Computed values

DFT-LDA gives BaIrGa2 (R-3m, rhombohedral) a theoretical band gap E_g of 0.00 eV.

HISS+SOC predicts that the (100) surface of ScZrTaO6 (P42nm, tetragonal) (4.8 Å film) has a theoretical band gap E_g of 6.32 eV.